Simulation summary

AlMe2Cl adsorbed on 4H-SiC(0001), with one OH on each top Si atom, undissociated, 1.02 molecules/nm²; HSE06-D3//r2SCAN+rVV10 (remark: not checked against measurements; an idealized termination; counts from the monomer, though the vapour can be largely dimers); adsorption energy (negative if bound) -1.06 eV
a-InGaZnO4 at a low density of 4.75 g/cm³, O atom (bonded to 2 Ga and 1 Zn; 3.89 Å from the defect) at an O vacancy (charge 0; the missing O was bonded to 1 In, 1 Ga and 1 Zn; nearest metals In at 1.5 Å, Zn at 1.7 Å, Ga at 2.7 Å, Zn at 2.9 Å and Zn at 3.5 Å); r2SCAN meta-GGA (remark: such values missed their lab check; a learned potential made the glass; includes a lasting rearrangement of the glass); quadrupole coupling C_Q of ¹⁷O -4.37 MHz; field-gradient asymmetry η 0.84
aminated monoclinic HfO2(001), with 3.8 bridging NH2 and 3.8 bridging OH per nm², reaction N-H* + SiMe3(NMe2) → N-SiMe3* + HNMe2 (SiMe3(NMe2) = (dimethylamino)trimethylsilane), 1.06 nm² cell, gas at 10 Pa; transition-state theory on r2SCAN+rVV10 (remark: not checked against measurements; the slab has a lower form); Arrhenius activation energy of desorption of the gaseous product (250 °C) 0.29 eV; log10 of the prefactor of desorption of the gaseous product in s⁻¹ (250 °C) 15.7; log10 of the rate constant of desorption of the gaseous product in s⁻¹ (250 °C) 12.9
loss of one O atom from adsorbed WOF to the W(110) surface, leaving WF* and O*; harmonic transition-state theory on optB88-vdW//rev-vdW-DF2 (remark: the same calculation in rev-vdW-DF2 missed its lab check on barriers); log10 of the forward rate constant in s⁻¹ (200 °C) 4.0; log10 of the forward rate constant in s⁻¹ (300 °C) 5.6; log10 of the forward rate constant in s⁻¹ (400 °C) 6.8; log10 of the backward rate constant in s⁻¹ (300 °C, per site at unit coverages) 4.6
gas-phase reaction HfCp2Me2 + NH3 → HfCpMe2(NH2) + CpH; ωB97M(2)//PBE0-D3(BJ) (remark: not checked against measurements); reaction enthalpy at 298 K 104.0 kJ/mol
Lu-doped layered hexagonal Ga0.75Sc0.25N (16.7% of cation sites, layers held flat), fully relaxed Ga28Sc12Lu8N48 supercell, one special quasi-random structure; HSE06 on r2SCAN+rVV10 geometries (remark: not checked against measurements); energy relative to the wurtzite phase 163.9 meV per formula unit
In1 N1, Ge substituting for In (Ge_In), charge state +1; HSE06 hybrid DFT; distance from Ge to N (the nearest N) 1.92 Å; stretching force constant between Ge and N (the nearest N) 9.2 eV/Å²; distance from Ge to N (the 2nd to 4th nearest N) 1.93 Å; stretching force constant between Ge and N (the 2nd to 4th nearest N) 8.4 eV/Å²
wurtzite-type AlN with zinc substituted on 8.33% and titanium on 8.33% of the cation sites, (0001) film, -3% biaxial strain, one Al40Zn4Ti4N48 SQS; r2SCAN meta-GGA (remark: not checked against measurements); lattice constant a 3.047 Å; lattice constant c 5.093 Å